Calculated properties

Task: estimate the HSE06 result for an O vacancy near the interface of orthorhombic Hf0.5Zr0.5O2(100) on amorphous SiO2 (0.6 Å from interface 1 in a-SiO2, coordinated by 1 Hf and 1 Si) (remark: one site in one model; shallow levels aren't counted; includes a wider rearrangement of the stack).
Answer: lowest-energy charge state with the Fermi level at the valence-band maximum of orthorhombic Hf0.5Zr0.5O2 2 e and stable charge q for EF at the CBM of orthorhombic Hf0.5Zr0.5O2 0.00 e